First-principles data

Within hybrid DFT (HSE06), a pair made of a scandium-on-gallium substitution and a vacant nitrogen site (Sc_Ga–Va_N) in hexagonal GaN (charge +2, spin 1/2, about Cs symmetry, nucleus: Sc with 3 N at 2.02 to 2.05 Å, part of the defect and with the most spin) (remark: transition-metal guests' couplings missed their lab check) is found to have a principal ⁴⁵Sc hyperfine value (smallest in size) of 149 MHz, a principal ⁴⁵Sc hyperfine value (middle in size) of 149 MHz, a principal ⁴⁵Sc hyperfine value (largest in size) of 207 MHz and a core-polarization part of the isotropic ⁴⁵Sc hyperfine coupling of -8.95 MHz.